We ran HSE06 on Cd₄Hg₂Se₃Te₃ in Pm and found that its theoretical largest eigenvalue gap in the neighborhood of the Fermi level is 0.603 eV and its theoretical energy of the lowest unoccupied state relative to the highest occupied state is 0.603 eV.
We ran HSE06 on Zn2SiO4 in I-42d and found that its theoretical largest eigenvalue gap in the neighborhood of the Fermi level is 4.744 eV and its theoretical energy of the lowest unoccupied state relative to the highest occupied state is 4.744 eV. Experimentally, Zn2SiO4 (willemite, R-3) has a band gap of 5.4 eV.